{"formula": "hexagonal boron nitride", "case": "C–vacancy complex (CB–VN), at the measured lattice, charge -1, spin 1/2, about C1 symmetry, nucleus: N with 3 B at 1.42 to 1.63 Å, part of the defect, 2.8 Å from the atom with the most spin", "xc": "r²SCAN on HSE06 geometries", "remark": "this charge is never the stable one; in a test radical the isotropic part was over 25% off the all-electron value", "isotropic ¹⁴N hyperfine coupling a [MHz]": 0.30, "axial ¹⁴N hyperfine coupling b (A∥ = a + 2b) [MHz]": 0.40}
{"formula": "beta-silicon nitride", "sg": "P63/m", "case": "C–Ti complex (CSi–TiSi), charge -1, spin 1/2, about Cs symmetry, nucleus: N with 2 Si at 1.67 to 1.68 Å and 1 Ti at 1.93 Å, 1.93 Å from the atom with the most spin, mean of 2 alike", "xc": "DD-PBE0 on HSE06 geometries", "isotropic ¹⁴N hyperfine coupling a [MHz]": -3.73, "axial ¹⁴N hyperfine coupling b (A∥ = a + 2b) [MHz]": -0.53, "quadrupole coupling eQVzz/h of ¹⁴N [MHz]": 1.38, "net spin on the atom (in its Voronoi cell) [electrons]": 0.006}
{"formula": "wurtzite aluminum nitride", "case": "Tc atom occupying an Al lattice site (TcAl), charge -1, spin 5/2, about C3v symmetry, nucleus: N with 3 Al at 1.84 to 1.85 Å and 1 Tc at 2.14 Å, 2.14 Å from the atom with the most spin", "xc": "DFT-HSE06", "isotropic ¹⁴N hyperfine coupling a [MHz]": 1.42, "axial ¹⁴N hyperfine coupling b (A∥ = a + 2b) [MHz]": -0.07, "quadrupole coupling eQVzz/h of ¹⁴N [MHz]": 0.35, "field-gradient asymmetry η": 0.00, "net spin on the atom (in its Voronoi cell) [electrons]": 0.168, "net s spin on the atom (in its PAW sphere) [electrons]": 0.003}
{"formula": "o-hafnium dioxide", "sg": "Pca21", "case": "F–N complex (FO–NO), charge -1, spin 1/2, on the O site with 3 Hf at a mean 2.10 Å and the O site with 4 Hf at a mean 2.18 Å, about C1 symmetry, nucleus: N with 4 Hf at 2.09 to 2.20 Å, part of the defect, 4.64 Å from the atom with the most spin", "xc": "DFT-HSE06", "remark": "this charge is never the stable one; the electron may be partly the host's own", "isotropic ¹⁴N hyperfine coupling a [MHz]": -0.03, "axial ¹⁴N hyperfine coupling b (A∥ = a + 2b) [MHz]": 0.03, "quadrupole coupling eQVzz/h of ¹⁴N [MHz]": 0.68, "field-gradient asymmetry η": 0.51, "net spin on the atom (in its Voronoi cell) [electrons]": 0.000}
{"formula": "wurtzite gallium(III) nitride", "case": "Be–Mn complex (BeGa–MnGa), charge +1, spin 1, about Cs symmetry, nucleus: N with 1 Mn at 1.83 Å and 3 Ga at 2.02 to 2.04 Å, 1.83 Å from the atom with the most spin, mean of 2 alike", "xc": "PBEsol on HSE06 geometries", "isotropic ¹⁴N hyperfine coupling a [MHz]": -1.45, "axial ¹⁴N hyperfine coupling b (A∥ = a + 2b) [MHz]": -1.19, "quadrupole coupling eQVzz/h of ¹⁴N [MHz]": 0.68, "net spin on the atom (in its Voronoi cell) [electrons]": 0.013}
{"formula": "sinoite (disilicon dinitride oxide)", "case": "Cr atom occupying a Si lattice site (CrSi), charge 0, spin 1, about C1 symmetry, nucleus: N with 2 Si at 1.71 to 1.72 Å and 1 Cr at 1.82 Å, 1.82 Å from the atom with the most spin", "xc": "PBEsol on HSE06 geometries", "isotropic ¹⁴N hyperfine coupling a [MHz]": -4.75, "axial ¹⁴N hyperfine coupling b (A∥ = a + 2b) [MHz]": -0.50, "quadrupole coupling eQVzz/h of ¹⁴N [MHz]": -1.19, "net spin on the atom (in its Voronoi cell) [electrons]": 0.017}